Computed values

InAs0.5P0.5/In0.5625Al0.4375As on InP(001)
functional: HSE06 + SOC
electron barrier from the first layer into the second: 0.377 eV
hole barrier from the first layer into the second: 0.0818 eV
calculated first layer's gap: 0.834 eV
calculated second layer's gap: 1.29 eV

CdSe0.8125Te0.1875/CdSe heterojunction, strained to CdSe (110)
functional: HSE06 + SOC
electron barrier from the first layer into the second: -0.109 eV
hole barrier from the first layer into the second: 0.293 eV
calculated first layer's gap: 1.20 eV
calculated second layer's gap: 1.39 eV